Computed values

Ag2Au (I4/mmm, no. 139) ((001) biaxial strain, ε∥ = +3%, ε⊥ = 0) was studied in HSE06, where its N(E) within ~0.2 eV of EF equals 0.225 states/eV per atom, its average Fermi velocity equals 13.07 10⁵ m/s, its E_strain equals 20.25 meV/atom and its average in-plane normal stress (+ tensile, − compressive) equals 5.666 GPa.